Computed values

Task: estimate the ωB97M-V//r2SCAN+rVV10 result for SiMe3Cl adsorbed on fluorinated α-Al2O3(0001), with 15.3 bridging F per nm² (molecular adsorption, coverage 0.73 nm⁻²) (remark: not checked against measurements).
Answer: E_ads (negative for stable adsorption) -0.36 eV

Task: estimate the RPBE on rescaled r2SCAN geometries result for P bound to the Ru vacancy in RuAl (Pm-3m) (7 Ru and 4 Al neighbouring P, after migration of one Al from its own sublattice to that of Ru, energy to create the vacancy included, P supplied by PH3 liberating H2, Ru removed to a pure Ru reservoir) (remark: not checked against measurements).
Answer: solution energy E_sol excluding zero-point energy 0.12 eV and zero-point-corrected dissolution energy (zero-point term from r²SCAN) -0.06 eV

Q: What does DD-r2SCAN give for an interstitial Sn atom (Sn_i) in monoclinic ZrO2 (P21/c) (minimum-energy geometry along the jump path) (remark: not checked against measurements)?
A: The lowest principal value of the force dipole tensor at defect charge q = +4, Fermi level at the top of the valence band (positive when it dilates the crystal) is 3.6 eV, the median eigenvalue of P_ij for q = +4 and E_F = E_v (positive = lattice expansion) is 22.0 eV and the largest eigenvalue of the defect force-dipole tensor at charge +4, with the Fermi level at the valence band edge (positive when the defect expands the lattice) is 34.9 eV.

Q: What does scalar-relativistic MP2 give for a free pair of neutral vanadium and cobalt atoms (spin-polarized (unrestricted), lowest state found) (remark: unlike r2SCAN's)?
A: The number of excess majority-spin electrons at a distance of 1.5 Å is 0.00 and the number of excess majority-spin electrons at a distance of 1.8 Å is 0.00.